First-principles data

r2SCAN meta-GGA run on Ca4AlSn3 (I4/mcm, No. 140) finished: ΔH_f = -0.65 eV/atom
r2SCAN+rVV10 run on Cs4Ga2Se5 (P-1, No. 2) finished: C44 = 12.3 GPa, C55 = 7.6 GPa, C66 = 11.3 GPa, C14 = -0.6 GPa, C15 = -2.7 GPa, C16 = -1.8 GPa
r2SCAN meta-GGA run on YTiTaIr2 (I-4m2, No. 119) finished: mean Bader basin volume V_Bader of Y = 16.1 Å³, mean Bader basin volume V_Bader of Ti = 10.4 Å³, mean Bader basin volume V_Bader of Ta = 15.9 Å³, mean Bader basin volume V_Bader of Ir = 28.3 Å³
r2SCAN+rVV10 run on LiBaP (P-6m2, No. 187) finished: rate of change of the band gap with pressure = -16.1 meV/GPa, calculated hydrostatic deformation potential of the gap (dE_g/dlnV) = 0.67 eV, calculated direct band gap deformation potential ∂E_g,dir/∂ln V = 0.67 eV, bulk modulus (K) = 41.5 GPa
r2SCAN+rVV10 run on LaPdBi2 (I4/mmm, No. 139) finished: La 5d partial density of states at the Fermi level per eV per La atom = 0.57, La 4f partial density of states at the Fermi level per eV per La atom = 0.13, Pd 4d partial density of states at the Fermi level per eV per Pd atom = 0.40, Bi 6s partial density of states at the Fermi level per eV per Bi atom = 0.020, Bi 6p partial density of states at the Fermi level per eV per Bi atom = 0.54
r2SCAN meta-GGA run on Sr2Ge3O8 (P2_1/c, No. 14) finished: number of 4s electrons per germanium atom in filled states = 0.5, occupied Ge 4s band center relative to the valence band maximum = -7.05 eV, number of 4p electrons per germanium atom in filled states = 1.0, occupied Ge 4p band center relative to the valence band maximum = -3.94 eV, number of 2p electrons per oxygen atom in filled states = 5.1, occupied O 2p band center relative to the valence band maximum = -2.15 eV
r2SCAN+rVV10 run on SrGaBi (Pnma, No. 62) finished: band center ε_6p − E_F of occupied Bi states = -2.04 eV
HSE06 hybrid DFT run on Sr3Th3NpN8 (R-3m, No. 166) finished: calculated band gap = 2.42 eV
r2SCAN+rVV10 run on Bi4MnTe7 (C2/m, No. 12) finished: ΔH_f = -0.28 eV/atom
r2SCAN + spin-orbit coupling run on CuAuAl2S4 (I-42m) finished: valence-band spin splitting = 4 meV, k-linear spin-splitting coefficient of the valence band = 0.17 eV Å, spin splitting of the conduction band = 0.00 meV, k-linear conduction-band spin-splitting coefficient = 0.08 eV Å
r2SCAN + spin-orbit coupling run on Zr2CoPdCu2In2 (P-4m2, No. 115) finished: anisotropy constant K = 0.016 MJ/m³, magnetocrystalline anisotropy (MCA) = 0.013 meV per magnetic atom
r2SCAN meta-GGA run on Cu3Rh3S8 (R-3m, No. 166) finished: ΔH_f = -0.46 eV/atom